DFT results

| crystal | symmetry | system | theory | density of states within about 0.2 eV of the Fermi level [states/eV per atom] |
|---|---|---|---|---|
| V4Ni2P3 | Amm2 | (010) surface, slab thickness = 15.7 Å | HSE06 | 0.366 |
| VHf2NbC4 | C2/m | (010) surface, slab thickness = 7.9 Å | PBEsol | 0.294 |
| Y3FeAg | - | film with its surfaces parallel to the (010) planes, around 8 Å in thickness, indices relative to the ordered structure's axes | optPBE-vdW | 1.024 |
| Ir4PtAl5 | P4/mmm | (110) surface, slab thickness = 6.2 Å | PBEsol | 0.572 |
| Mg3ZnAl3 | P6_3/m | (10-10) surface, slab thickness = 13.7 Å | r²SCAN | 0.353 |
| Ti5Ru3 | P4/mmm | (110) surface, slab thickness = 8.6 Å | r²SCAN | 0.667 |
| BaAu2InSn | P4/nmm | (110) surface, slab thickness = 9.8 Å | r2SCAN+SOC | 0.443 |
| MgY6Ru5 | Immm | (001) surface, slab thickness = 7.2 Å | HSE06 | 0.563 |